Vacancy-mediated germanium diffusion on the tantalum sublattice in theta-TaN (P-6m2, No. 187) (path: the lowest for long-range travel within one plane) was studied in GGA-PBEsol (remark: a rival form or path lies close; a doubtful electronic state; not checked against measurements), where its diffusion barrier at -1.5% volume change under isotropic (hydrostatic) strain equals 3.063 eV, its diffusion barrier at +1.5% volume change under isotropic (hydrostatic) strain equals 2.834 eV, its diffusion barrier at -2% equibiaxial strain in the (001) plane equals 3.156 eV, its diffusion barrier at +2% equibiaxial strain in the (001) plane equals 2.659 eV, its migration energy at -1% strain under uniaxial stress along [100], most favorable orientation equals 2.935 eV and its migration energy at +1% strain under uniaxial stress along [100], most favorable orientation equals 2.878 eV.
Within r2SCAN meta-GGA, palladium hopping between interstitial positions in beta-Ga<sub>2</sub>O<sub>3</sub> (C2/m, No. 12) (path: the lowest for long-range travel along one line, charge +2) (remark: a rival form or path lies close; a doubtful electronic state; not checked against measurements) is found to have a diffusion barrier at -1.5% volume change under isotropic (hydrostatic) strain of 1.141 eV, a diffusion barrier at +1.5% volume change under isotropic (hydrostatic) strain of 1.043 eV, a diffusion barrier at -2% equibiaxial strain in the (001) plane of 1.296 eV, a diffusion barrier at +2% equibiaxial strain in the (001) plane of 0.882 eV, a migration energy at -1% strain under uniaxial stress along [100] of 1.150 eV and a migration energy at +1% strain under uniaxial stress along [100] of 1.031 eV.